Compound  Theory  Zr-H distance in the transition state (breaking bond) [Å]  Magnitude of the transition state's imaginary frequency (rigid slab) [cm-1]  Net Bader charge on the adsorbate in the transition state [e]  Zero-point correction to the forward barrier [eV]
ZrF3–H bond-breaking step ZrHF3* → ZrF3* + H* on Al-terminated D023-ZrAl3(110)  rev-vdW-DF2  2.82  398  -1.38  -0.07